Computed values

KAlSi7P2 [P21/m], temperature: 300 / Boltzmann equation in PET-MAD, on a structure that the potential relaxed and DFT didn't / share of the lattice thermal conductivity that is tunnelling between modes at 300 K by the Boltzmann equation in a learned potential: 2.38 % / share of the heat-carrying phonons' scattering that is by four-phonon collisions at 300 K by the Boltzmann equation in a learned potential: 10.3 % / free path beyond which half of the heat is carried at 300 K by the Boltzmann equation in a learned potential: 33.0 nm / lattice thermal conductivity along a at 300 K by the Boltzmann equation in a learned potential: 17.29 W/(m K) / lattice thermal conductivity along b at 300 K by the Boltzmann equation in a learned potential: 19.73 W/(m K) / lattice thermal conductivity along c at 300 K by the Boltzmann equation in a learned potential: 5.43 W/(m K)
VKO3 [Pbcm] / r2SCAN+U / bulk modulus: 32 GPa [experiment: bulk modulus = 84.7 GPa (single crystal, isothermal, linear P-V fit, single-crystal XRD)]